Calculated properties

* Al2 Cu1 Ni1 [Fm-3m]: r²SCAN atomic volume 12.2 Å3/atom
* Ga2 Nb1 [Pnma], (013)-oriented surface: RPBE hydrogen adsorption energy calculated with the RPBE functional -0.49 eV, nitrogen adsorption energy calculated with the RPBE functional -0.71 eV, RPBE adsorption energy of H relative to that of N 0.22 eV
* Cl3 Li1 Mg1 [P-31m]: r2SCAN+rVV10 atomic volume 22.3 Å3/atom
* NaGaO2 [R-3m]: r²SCAN total magnetic moment per atom 0.00 μ_B/atom